Simulation summary

Within r²SCAN+U, trigonal Al₂Ba₃MoO₈ (P3̄m1, #164) is found to have an energy above the hull (EAH) of 81 meV per atom and a volumetric mass density of 5.56 g/cm3.